Neutral Vac(Ni) (site 1 of 3) in CoNi3Si4 (cobalt nickel silicide) (space group Pm, monoclinic) (simulation box of 32 atoms) was studied in DFT-PBE, where its density of states N(E) averaged over approximately E_F ± 0.4 eV equals 0.288 states/eV per atom.
Within DFT-PBEsol, Ti2Ni2GeSi (space group P21/m, monoclinic) (remark: doubtful: the average over energy may be far from the value at the Fermi level itself, and can even change the other way) is found to have a density of states N(E) averaged over approximately E_F ± 0.4 eV of 0.571 states/eV per atom.
Within DFT-r2SCAN, Mn(Co) in CoWP (cobalt tungsten phosphide) (space group Pnma, orthorhombic) (substituted fraction x = 1/8) is found to have a density of states N(E) averaged over approximately E_F ± 0.4 eV of 0.611 states/eV per atom.
Within DFT-r2SCAN, a neutral Ti-on-Mn antisite (site 2 of 2) in Ti8Mn4Be3Os (space group Pm-3m) (32-atom cell) is found to have a density of states N(E) averaged over approximately E_F ± 0.4 eV of 0.616 states/eV per atom, a spin polarization P close to the Fermi level of -2.10 %, a total magnetization of the cell of 5.518 μ_B and a largest local magnetic moment (spin contribution) of 1.371 μ_B.
Within DFT-PBEsol, WC (space group Fm-3m) is found to have a density of states N(E) averaged over approximately E_F ± 0.4 eV of 0.510 states/eV per atom.
Within SCAN, a neutral N vacancy (next to 2 Sc and 4 Ti) in ScTiN2 (space group Pmmn) (32-atom cell) is found to have a density of states N(E) averaged over approximately E_F ± 0.4 eV of 0.313 states/eV per atom.
Within LAK, La2Ni4Si3Ge (space group Amm2, orthorhombic) is found to have a density of states N(E) averaged over approximately E_F ± 0.4 eV of 0.677 states/eV per atom.
Si substituting for As (site 2 of 2) in Ga4PAs2Sb (space group R3m) (25% Si) was studied in PBE+D4, where its density of states N(E) averaged over approximately E_F ± 0.4 eV equals 0.126 states/eV per atom.
Within DFT-PBE, neutral Vac(N) (site 2 of 4) in Ta2NbN3 (tantalum niobium nitride) (space group Pmm2, orthorhombic) (simulation box of 24 atoms) is found to have a density of states N(E) averaged over approximately E_F ± 0.4 eV of 0.228 states/eV per atom.
As(S) in 1T-lithium titanium disulfide (As doping level: 25%) was studied in DFT-PBEsol, where its density of states N(E) averaged over approximately E_F ± 0.4 eV equals 0.456 states/eV per atom.
V3Sb2 (vanadium antimonide) (space group R-3m, rhombohedral) was studied in DFT (LDA), where its density of states N(E) averaged over approximately E_F ± 0.4 eV equals 0.793 states/eV per atom.
Within revPBE+D3(BJ), Ca2Au2Pb (space group P4/mbm) is found to have a density of states N(E) averaged over approximately E_F ± 0.4 eV of 0.442 states/eV per atom.
O(C) (next to 3 Nb and 3 Zr) in Nb2ZrC3 (niobium zirconium carbide) (space group P-3m1, trigonal) (O doping level: 16.7%) was studied in DFT-PBEsol, where its density of states N(E) averaged over approximately E_F ± 0.4 eV equals 0.335 states/eV per atom.
Within DFT-PBEsol, Se(P) (next to 3 Mn and 6 Ni) in MnNiP (manganese nickel phosphide) (space group P-62m, hexagonal) (Se doping level: 11.1%) is found to have a density of states N(E) averaged over approximately E_F ± 0.4 eV of 0.670 states/eV per atom, a spin polarization P close to the Fermi level of -43.71 %, a total magnetization of the cell of 19.82 μ_B and a largest local magnetic moment (spin contribution) of 2.287 μ_B.
Within optB88-vdW, a neutral Mg vacancy in LiMg2Pt (space group Fm-3m) (32-atom cell) is found to have a density of states N(E) averaged over approximately E_F ± 0.4 eV of 0.338 states/eV per atom.
the Ba-Ga-Sn compound BaGa4Sn (space group P3m1, trigonal) was studied in WC, where its density of states N(E) averaged over approximately E_F ± 0.4 eV equals 0.447 states/eV per atom.